DFT-PBEsol gives Sc substituting for Y (next to 1 Bi, 2 P and 3 Te) in Y6BiP2Te3 in P-1 (1 in 18) a lattice constant a of 4.145 Å, a lattice constant b of 8.507 Å, a lattice constant c of 9.430 Å, a mean distance from the doped site to its 6 nearest neighbours of 2.945 Å and a change in volume per atom of -0.671 %.
DFT-r2SCAN gives the Si_Ge defect (site 1 of 3) in La2Cu3MnGe4 (lanthanum copper manganese germanide) in C222 (on 1 of 12 sublattice sites) a lattice constant a of 6.012 Å, a lattice constant b of 6.030 Å, a lattice constant c of 10.20 Å, a mean distance from the doped site to its 4 nearest neighbours of 2.414 Å and a change in volume per atom of -0.482 %.
DFT-r2SCAN predicts that Nb3Ru in Cmcm has a lattice constant a of 6.453 Å, a lattice constant b of 9.083 Å, a lattice constant c of 4.558 Å, a density of 9.441 g/cm³, a mean distance to the nearest neighbour of 2.779 Å and a shortest distance between two atoms of 2.778 Å.
DFT-r2SCAN predicts that O substituting for N (site 3 of 3) in WMo4N5 in P-6m2 (1 in 20) has a lattice constant a of 2.863 Å, a lattice constant c of 14.39 Å, a mean distance from the doped site to its 6 nearest neighbours of 2.322 Å and a change in volume per atom of 1.021 %.
DFT-r2SCAN predicts that RuRhTe4 (ruthenium rhodium telluride) in P21/c has a lattice constant a of 6.458 Å, a lattice constant b of 6.475 Å and a lattice constant c of 6.473 Å.
DFT-r2SCAN gives the Ge_Mo defect (site 1 of 2) in MoN (molybdenum nitride) in P63/mmc (on 1 of 16 sublattice sites) a lattice constant a of 2.849 Å, a lattice constant c of 11.52 Å, a mean distance from the doped site to its 6 nearest neighbours of 2.342 Å and a change in volume per atom of 1.321 %.
DFT-r2SCAN gives the Ta_Sn defect in CaLa2SnO6 (calcium lanthanum tin oxide) in R-3 (on 1 of 4 sublattice sites) a lattice constant a of 5.976 Å, a lattice constant c of 14.04 Å, a mean distance from the doped site to its 6 nearest neighbours of 2.046 Å and a change in volume per atom of -0.502 %.
DFT-r2SCAN predicts that CsKZn2Sb2 in C2/m has a lattice constant a of 7.874 Å, a lattice constant b of 4.549 Å, a lattice constant c of 11.35 Å, a density of 4.462 g/cm³, a mean distance to the nearest neighbour of 3.035 Å and a mean distance from Sb to its 3 nearest neighbours of 2.626 Å.
r2SCAN+D3(BJ) gives O substituting for F (site 4 of 6) in BaBi2F12 in P-1 (1 in 24) a lattice constant a of 4.990 Å, a lattice constant b of 4.991 Å, a lattice constant c of 9.059 Å, a mean distance from the doped site to its nearest neighbour of 2.063 Å and a change in volume per atom of -0.210 %.
DFT-PBEsol gives Cu2GeSSe2 in Imm2 a lattice constant a of 3.907 Å, a lattice constant b of 11.51 Å, a lattice constant c of 5.354 Å, a density of 5.376 g/cm³, a mean distance to the nearest neighbour of 2.304 Å and a shortest distance between two atoms of 2.236 Å.
DFT-r2SCAN predicts that the In_Mg defect in Ca3Mg2Ag intermetallic in P4/mmm (on 1 of 8 sublattice sites) has a lattice constant a of 3.756 Å, a lattice constant c of 12.21 Å, a mean distance from the doped site to its 14 nearest neighbours of 3.592 Å and a change in volume per atom of -1.284 %.
DFT-r2SCAN predicts that the Ir_Si defect in epsilon-FeSi (6.25% Ir-doped) has a lattice constant a of 4.482 Å, a mean distance from the doped site to its 13 nearest neighbours of 2.594 Å and a change in volume per atom of 5.453 %.
DFT-PBEsol gives Na2Ta2Se3Te in Cm a lattice constant a of 6.155 Å, a lattice constant b of 3.555 Å, a lattice constant c of 15.32 Å, a density of 7.649 g/cm³, a mean distance to the nearest neighbour of 2.705 Å and a mean distance from Ta to its 6 nearest neighbours of 2.649 Å.
r2SCAN+D3(BJ) predicts that the Se_S defect (site 1 of 2) in AsS in P212121 (on 1 of 16 sublattice sites) has a lattice constant a of 5.507 Å, a lattice constant b of 8.391 Å, a lattice constant c of 9.662 Å, a mean distance from the doped site to its 2 nearest neighbours of 2.413 Å and a change in volume per atom of 0.635 %.
DFT-r2SCAN predicts that the Sb_Bi defect in Sr3BiO6 (strontium bismuth oxide) in R-3 (on 1 of 4 sublattice sites) has a lattice constant a of 6.183 Å, a lattice constant c of 14.66 Å, a mean distance from the doped site to its 6 nearest neighbours of 1.991 Å and a change in volume per atom of -1.547 %.
r2SCAN+D3(BJ) predicts that the Ta_Mo defect (next to 4 S and 2 Se) in MoVS3Se in P1 (on 1 of 4 sublattice sites) has a lattice constant a of 3.225 Å, a lattice constant b of 5.604 Å, a lattice constant c of 12.68 Å, a mean distance from the doped site to its 6 nearest neighbours of 2.467 Å and a change in volume per atom of 2.058 %.